DFT results

Q: What does r²SCAN give for chlorine segregated at the Ru(0001)∥N-terminated WC-type TaN(0001) coincidence interface (one solute atom per 1.01 nm², matched at 16:13 surface cells, rotated by 13.9°, TaN strained by 2.2% and 2.2%) (remark: this method missed its lab check; an idealized interface, with no sites tried inside the TaN; the fracture surfaces are metastable)?
A: The change in Griffith work of interfacial separation per solute atom (Rice-Wang, negative if embrittling), solute on the ruthenium fracture surface is -4.05 eV and the solute-induced change in work of separation, with the solute on the Ru side after fracture is -0.64 J/m2.

Q: What does RPBE give for fcc Cu Σ9 (114)[1-10] symmetrical tilt grain boundary with Bi impurity (one solute atom per 1.08 nm²) (remark: only its sign in r2SCAN was checked against measurements)?
A: The change in ideal work of separation per segregant atom, Rice-Wang thermodynamic model, segregant at its most favourable site on either fracture surface (negative if embrittling) is -1.59 eV.

Task: estimate the r²SCAN result for fcc Rh Σ9 (114)[1-10] symmetrical tilt grain boundary with Ru impurity (one solute atom per 1.23 nm²) (remark: only its sign was checked against measurements; the host has moments that may be an artifact; the fracture surfaces are metastable).
Answer: change in ideal work of separation per segregant atom, Rice-Wang thermodynamic model, segregant at its most favourable site on either fracture surface (negative if embrittling) -0.05 eV and ΔW_sep per unit area with the solute on its preferred fracture surface, at the most stable site -0.01 J/m2

Q: What does r²SCAN give for In at the Ru(0001)/TiN(111) coincidence interface with Ti-terminated TiN (one solute atom per 1.01 nm², matched at 16:13 surface cells, rotated by 13.9°, TiN strained by 0.3% and 0.3%) (remark: this method missed its lab check; an idealized interface, with no sites tried inside the TiN; the conductor would break within itself first)?
A: The Rice-Wang change in work of separation per solute atom, solute on the TiN fracture surface (negative if embrittling) is -0.89 eV and the change in work of separation per unit area, solute on the TiN fracture surface is -0.14 J/m2.

Q: What does RPBE give for yttrium at the coincidence-lattice interface of copper (111) with the nitrogen-terminated (111) face of TiN (one solute atom per 0.66 nm², matched at 4:3 surface cells, rotated by 30°, TiN strained by -2.4% and -2.4%) (remark: the same calculation in r2SCAN missed its lab check; an idealized interface, with no sites tried inside the TiN; may depend strongly on the coverage; the two sides sheared, so it depends on the coverage)?
A: The change in Griffith work of interfacial separation per solute atom (Rice-Wang, negative if embrittling), solute on the copper fracture surface is 1.33 eV.

Q: What does PBEsol give for interstitial B at the coincidence interface of Si-terminated CoSi2(111) with bcc Ta(110) (one solute atom per 1.22 nm², matched at 5:8 surface cells, rotated by 24.7°, Ta strained by 0.5% and -1.5%) (remark: the same calculation in r2SCAN missed its lab check; an idealized interface, with no sites tried inside the Ta; it's nearly two separate defects in one place; on the faces it's nearly two separate defects; the conductor would break within itself first)?
A: The change in Griffith work of interfacial separation per solute atom (Rice-Wang, negative if embrittling), solute on the tantalum fracture surface is 0.06 eV.

Q: What does RPBE give for interfacial Cl replacing Co in the CSL-matched interface of bcc Ta(110) with B20 CoSi(001) (one solute atom per 1.15 nm², matched at 6:15 surface cells, rotated by 1°, Ta strained by 2.7% and -3.2%) (remark: the same calculation in r2SCAN missed its lab check; an idealized interface, with no sites tried inside the Ta; the interface was relaxed in a higher electronic state; the host has moments that may be an artifact; the conductor would break within itself first)?
A: The Rice-Wang change in work of separation per solute atom, solute on the CoSi fracture surface (negative if embrittling) is -3.56 eV.

Q: What does RPBE give for substitutional Sb at a Si site of the coincidence interface joining Si-terminated NiSi2(111) to O-terminated alpha-quartz SiO2(0001) (one solute atom per 0.88 nm², matched at 7:4 surface cells, rotated by 19.1°, SiO2 strained by 2.4% and 2.4%) (remark: the same calculation in r2SCAN missed its lab check; an idealized interface, with no sites tried inside the SiO2; the partner has distorted; the fracture surfaces are metastable; the conductor would break within itself first; the bare oxygen-rich face may have a lower form)?
A: The Rice-Wang change in work of separation per solute atom, solute on the NiSi2 fracture surface (negative if embrittling) is -0.65 eV.